First-principles data

GeBiGaTe4 [P2] | PET-OMAD-S (machine-learned potential) | E_f: -0.1 eV per atom
Pb2LaTaO6 [Amm2] | vdW-DF (remark: doubtful: it includes the strain energy of another functional's geometry) | E_f: -2.5 eV per atom
pyrochlore Sb2Mn2O7 | r2SCAN+rVV10 (remark: not the ground state; doubtful: it includes the strain energy of another functional's geometry) | E_f: -1.6 eV per atom
BaAl2ZrSe6 [I-42m] | GGA-PBE | E_f: -1.0 eV per atom
VCrP8 [C2] | TPSS (remark: doubtful: it includes the strain energy of another functional's geometry) | E_f: -0.3 eV per atom
MgTiO3 [P4mm] | r²SCAN | E_f: -3.0 eV per atom; vs lab value: MgTiO3 (R-3): formation enthalpy -1571.1 kJ/mol (298 K)
AuCuSn2 [Pmma] | RPBE | E_f: -0.1 eV per atom
RuSi [P63/mmc], started as NiAs type | r²SCAN | E_f: -0.4 eV per atom; vs lab value: RuSi (phase not stated): formation enthalpy -84.098 kJ/mol
Nb3Ru6Co2Ni [Pmm2] | GGA-PBEsol (remark: doubtful: it includes the strain energy of another functional's geometry) | E_f: -0.1 eV per atom
Na2ReSe4 [P-62m] | AM05 (remark: doubtful: it includes the strain energy of another functional's geometry) | E_f: -0.4 eV per atom
HgZnSTe [R3m] | GGA-PBE | E_f: -0.3 eV per atom
Hf2GeO6 [P-3m1] | GGA-PBEsol | E_f: -2.8 eV per atom
cinnabar-type CdTe | PBE+D3 (remark: doubtful: it includes the strain energy of another functional's geometry) | E_f: -0.3 eV per atom; vs lab value: CdTe (F-43m): formation enthalpy -92.47 kJ/mol
Lu3NTe3 [P-62m] | GGA-PBEsol (remark: doubtful) | E_f: -1.3 eV per atom
Hf4CN3 [Cmmm] | GGA-PBEsol | E_f: -1.8 eV per atom
α-quartz-type FePO4 [P3121] | GGA-PBEsol (remark: not the ground state) | E_f: -1.9 eV per atom; vs lab value: formation enthalpy -1267 kJ/mol (α, 298 K)